HISS run on O vacancy near the amorphous Al2O3/amorphous SiO2 interface, 2.6 Å into the amorphous Al2O3 from interface 1, at a site bonded to 3 Al (remark: one site in one model; shallow levels aren't counted; a nearby site is lower; a lower state of another sort isn't counted; a lower structure may be missing) finished: most stable defect charge state with the Fermi energy at the amorphous Al2O3 valence-band edge = 2 e, defect charge state with the Fermi level at the conduction band edge of amorphous Al2O3 = -2 e